Computed values

According to SCAN, S substituting for N in rock-salt HfN (space group Fm-3m) (12.5% S) has an electronic density of states near the Fermi level (within about 0.4 eV) of 0.238 states/eV per atom.